compound	space group	case	method	remark	result
V_O in a-In-Ga-O (In:Ga = 2:1)	-	Fermi level at the conduction band minimum, against ½O2	r2SCAN	a learned potential made the glass; not checked against measurements	standard deviation among samples of the sum E_f(most stable site) + long-range Em, charge +2 0.34 eV
α-cristobalite SiO2 (101) with silanol number αOH = 4.9 nm⁻² (single silanols)	-	C atom (in C6H19N3Sb; bonded to 3 H and N; C-N 1.48 Å; one of 2 alike) of reacted Sb(NMe2)3 (turned into C6H19N3Sb (with H from the slab, on O)), coverage 0.61 per nm²	r2SCAN ΔSCF on r2SCAN+rVV10 geometries	not checked against measurements; other products may be lower; less sure, as electrons probably drifted into a level that the hole pulls down	core-level C 1s binding-energy shift (relative to C bonded to 3 H and N in gaseous Sb(NMe2)3) 0.75 eV; final-state (screening) part of the C 1s shift (relative to C bonded to 3 H and N in gaseous Sb(NMe2)3) -0.57 eV
antipolar orthorhombic (Pbca) HfO2 doped with 6.25 cat.% Al, charge-compensated by oxygen vacancies on 1.56% of the O sites	-	clamped to the polar phase's (111) plane at +2% biaxial strain, in its own lowest orientation, one quasi-random Hf30Al2O63 cell	r2SCAN+rVV10	not checked against measurements	energy relative to the polar orthorhombic Pca2_1 film 10.0 meV per formula unit
clean molybdenum (110) surface	-	reaction [C5H13O2Si]* + Hf(NMe2)4 → NMe2* + [C5H13O2Si]Hf(NMe2)3* (Hf(NMe2)4 = tetrakis(dimethylamido)hafnium) at a full inhibitor layer of trimethoxy(propyl)silane (bound by Si(nPr)(OMe)3 → SiC5H13O2* + CH2O* + ½ H2; 2.0 per nm²), 1.54 nm² cell, gas at 10 Pa	transition-state theory on r2SCAN+rVV10	not checked against measurements; an unconfirmed saddle; with estimated vibrations	log10(A / s⁻¹) for the reaction from the adsorbed state at 250 °C 9.1; log10 of the rate constant from the adsorbed state in s⁻¹ at 250 °C -12.1
Ti(CH3NCH2)(N(CH3)2) adsorbed on Al-terminated Al3Ti(110)	-	-	rev-vdW-DF2	this method missed its lab check; the program warned about an electronic state	formation energy w.r.t. Ti(s) + CH4(g) + NH3(g) + H2(g) 1.62 eV
clean (110)-oriented RuAl surface	-	surface Al atom (bonded to 6 Ru and 4 Al, and to Cl of the adsorbate; level with the adsorbate-free surface's top heavy atom) beside reacted AlMe2Cl (split into C2H6Al (on Ru) and Cl (on Al and Ru)), coverage 1.00 per nm²	PBEsol ΔSCF on r2SCAN+rVV10 geometries	its lab check passed, but had no case like this; its calibration, in a metal, may not carry over; other products may be lower	EB(Al 2p3/2) (EF = 0, calibrated to one experimental line) 72.43 eV
polycrystalline bcc W interconnect line with a 1 nm nonconducting liner	-	trench twice as deep as wide, 295 K, diffuse walls, no grain boundaries	r2SCAN + a Boltzmann-Landauer line model	not checked against measurements; some of the line model's inputs missed their lab checks	R/L at 12 nm trench width 481 Ω/μm
a free-standing (110) film of 4 cation layers cut from rutile (P42/mnm) SnO2	-	2×1 cell, with 1 NH3 taken up on each face per 43 Å² cell	r2SCAN+rVV10	not checked against measurements; sensitive to the arrangement of H; the k-mesh can miss a band edge	IP (average of both sides) 5.99 eV; χ (mean of both faces) 4.30 eV; calculated band gap Eg (counting any surface states) 1.68 eV
gas-phase reaction Ru(C2H5)Cp(CO)2 + Si(OH)(OSiH3)3 → RuCp(OH)(CO)2 + Si(OSiH3)3(CH2CH3)	-	second reactant: a molecular model of a lone silanol; surface modeled: silica	transition-state theory with Eckart tunneling on ωB97M-V//ωB97X-D3(BJ)	not checked against measurements	log10 rate constant (cm3 molecule-1 s-1, 100 °C, high-P limit) -49.3; log10 rate constant (cm3 molecule-1 s-1, 200 °C, high-P limit) -42.7; log10 rate constant (cm3 molecule-1 s-1, 300 °C, high-P limit) -38.4; log10 rate constant (cm3 molecule-1 s-1, 400 °C, high-P limit) -35.3
hydroxylated (0001) surface of wurtzite ZnO with 5.6 bridging OH groups per nm²	-	surface Zn atom (bonded to 5 O; 1.2 Å below the adsorbate-free surface's top heavy atom; one of 2 alike) beside the adsorbed product of the step OH* + EtSH → SEt* + H2O, coverage 0.92 per nm²	r2SCAN ΔSCF on r2SCAN+rVV10 geometries	its lab check passed, but had no case like this; the slab has an unscreened polarization field; the slab's own field lowers the top's lines by roughly 0.2 eV against the substrate's; the product may have lower forms	Zn 2p3/2 CLS relative to the substrate component 0.15 eV; Zn 2p3/2 BE shift from the substrate line (initial-state part only) -0.19 eV
the aqueous cleavage of the Y-O bond of Y(OH)2(H2O)-OY(OH)2(H2O) (a cluster model of Y2O3) by F⁻	-	3 further explicit waters, etchant at 1 mol/L, a path on which the metal first binds the new group	ωB97M-V/C-PCM//B3LYP-D4	this method missed its lab check; the metal has fewer neighbors than in many solids, so may react far more easily than its film; the metal may hold too few waters; ωB97M-V's barriers on metals are below measured ones; forms with a further bridge, which can be much lower, were left out	Gibbs free energy barrier at 25 °C (largest rise from the reactants or any preceding minimum) 101.6 kJ/mol; log10 k (Eyring, per bond, k in s⁻¹, 25 °C, 1 M etchant) -5.0
gas-phase reaction Zr(MeCp)Et3 → Zr(MeCp)HEt2 + C2H4	-	-	ωB97M(2)//PBE0-D3(BJ)	not checked against measurements	reaction enthalpy at 298 K 100.2 kJ/mol
am-InGaZnO4 with a surface OH concentration of 6.9 per nm²	-	Ta atom (in Cl4Ta; bonded to 4 Cl, and to 2 O of the surface) of reacted TaCl5 (split into Cl4Ta (on In and O) and Cl (on Ga)), coverage 0.86 per nm²	r2SCAN ΔSCF on r2SCAN+rVV10 geometries	its lab check passed, but had no case like this; one small patch, and a learned potential made the glass; the surface is metastable, as it has a lower form; its calibration, in a metal, may not carry over; other products may be lower; less sure for a transition metal in a compound	binding energy Eb of the tantalum 4f7/2 level with respect to the vacuum level of the surface without adsorbates (calibrated to one measured line) 31.34 eV
ditantalum nitride	P-31m	vacancy-mediated migration of gold, on Ta's site, paired with a vacancy of Ta	r2SCAN	not checked against measurements; activation energies built on it missed their lab check	Em in the (001) plane 4.19 eV; upper bound on the 3D migration barrier 4.27 eV; highest transition-state energy among the impurity hops, referenced to the ground-state impurity–vacancy complex 2.10 eV
the reaction cyclo[CH(SiH)CHCHCHCH]* → cyclo[CH(Si)CHCHCHCH]* + H* on Si-terminated NiSi2(111)	-	-	optB88-vdW//rev-vdW-DF2	the same calculation in rev-vdW-DF2 missed its lab check	Ea from the adsorbed reactant 0.74 eV
Br atom elimination from SnH2Br upon gas-phase electron capture to leave the SnH2⁻ anion	-	-	r2SCAN-D4//ωB97X-D3(BJ)	not checked against measurements	thermodynamic energy threshold E_thr at 0 K 1.21 eV